First-principles data

crystal & space group & system & functional & ΔE$_f$ [eV atom⁻¹] & lab value \\
\hline
Ba2MnIF5 & Immm & - & hybrid DFT (HSE06) & -3.32 & - \\
Hf$_2$W$_3$Re & P6$_3$/mmc, #194 & - & DFT (r2SCAN) & -0.24 & - \\
Mn$_2$Au$_5$ & C2/m, #12 & - & DFT-PBE & -0.08 & - \\
Rb2CdSiS4 & I-42m & - & HSEsol & -1.08 & - \\
Y$_4$Hf$_3$O$_{12}$ & P$\bar{1}$, #2 & - & DFT-PBE & -3.55 & - \\
Cr$_2$S$_2$ICl & Pmm2, #25 & - & r2SCAN+rVV10 & -1.07 & - \\
Mn$_4$O$_7$ & R$\bar{3}$, #148 & - & r2SCAN+U & -1.89 & - \\
Cs$_2$LiFeF$_6$ & P$\bar{3}$m1, #164 & - & hybrid DFT (HSE06) & -2.89 & - \\
AuSb2 & Pa-3 & - & DFT (r2SCAN) & -0.06 & formation enthalpy = -19.46 kJ/mol (298 K) \\
PH$_3$ & P2$_1$3, #198 & - & r2SCAN+D4 & -0.02 & - \\
AgF3 & C2/c & no spin & DFT (r2SCAN) & -1.15 & - \\
Sr$_3$WO$_6$ & Fm$\bar{3}$m, #225 & - & DFT (r2SCAN) & -2.85 & - \\
Mg2MnH7 & P-42m & - & DFT (r2SCAN) & -0.19 & - \\
Ti$_6$SnSb & Pm$\bar{3}$, #200 & - & DFT-PBE & -0.34 & - \\
LuNbO$_4$ & P2/c, #13 & - & r2SCANh & -3.44 & - \\
Cs$_3$AsS$_3$ & P2$_1$3, #198 & - & HSEsol & -1.06 & - \\
Y2MnTiO6 & P21/c & - & r2SCAN+U & -3.41 & - \\
calcite-type FeBO3 & R-3c & - & r2SCAN+U & -2.19 & - \\
MnAuGa & P$\bar{6}$2m, #189 & - & DFT (r2SCAN) & -0.28 & - \\
Cr3Si-type V$_3$As & - & - & DFT (r2SCAN) & -0.53 & - \\
Ba2Ni3Pd12Ag2 & R-3m & - & DFT (r2SCAN) & -0.21 & - \\
trigonal NdPb4Sb4 & P3m1 & - & r2SCAN+rVV10 & -0.30 & - \\
RbAuTe & Pmma, #51 & - & r2SCAN+rVV10 & -0.75 & - \\
Co3Be2Si & P-3m1 & - & DFT-PBEsol & -0.59 & - \\
LaCuSi & P63/mmc & - & DFT (r2SCAN) & -0.67 & - \\
ZrTa$_4$C$_5$ & R$\bar{3}$m, #166 & - & DFT (r2SCAN) & -0.77 & - \\
GdMgCu$_4$ & F$\bar{4}$3m, #216 & - & DFT (r2SCAN) & -0.20 & - \\
Mg2PtAgIn2 & F222 & - & DFT-PBE & -0.32 & - \\
LiSnSbSe3 & P3m1 & - & r2SCAN+rVV10 & -0.61 & - \\
ZrGe$_3$Se$_3$S$_2$ & P3m1, #156 & - & r2SCAN+rVV10 & -0.71 & - \\
LaAl & Cmcm, #63 & - & DFT-PBE & -0.35 & - \\
Li$_2$Ni$_3$RuO$_8$ & Cm, #8 & - & r2SCAN+U & -1.28 & - \\